Computed values

Task: estimate the r²SCAN result for Al4Ba3O9 (space group P-31c).
Answer: calculated bandgap energy 3.6 eV

Task: estimate the r²SCANh result for Nb6ScLaO12 (space group P-31m).
Answer: calculated bandgap energy 1.9 eV

Task: estimate the r²SCAN+rVV10 result for NO2F (space group Fmm2).
Answer: calculated bandgap energy 4.9 eV

Task: estimate the r²SCAN result for NbKTe2 (space group P6_3/mmc).
Answer: calculated bandgap energy 0.7 eV

Q: What does DD-RSH-CAM with spin-orbit coupling give for AlCdSbTe (space group Pmn2_1)?
A: The calculated bandgap energy is 1.9 eV.

Task: estimate the HSE06 result for ordered GaSb0.8P0.2 (space group I-4).
Answer: calculated bandgap energy 1.1 eV

Task: estimate the HSE06 result for ZnGa2SnN4 (space group I-42m).
Answer: calculated bandgap energy 1.9 eV

Task: estimate the HSE06 result for CaRu2O6 (space group P-31m).
Answer: calculated bandgap energy 2.4 eV